Calculations on the (11-20) surface of CdZnO2 (space group P3m1) (6.8 Å film) with DFT (PBEsol) yield a valence band maximum below the vacuum level of 5.89 eV.